First-principles data

Within rev-vdW-DF2, EtNH2 adsorbed on Ir(111), with a quarter layer of O in fcc hollows (2×2) (coverage 0.98 per nm², intact) is found to have a min. d(N–Ir), adsorbate N to surface Ir of 2.16 Å.